formula  symmetry  functional  net spin moment [μ_B/atom]
PtPdTi2  Cmmm, No. 65  r²SCAN  0.0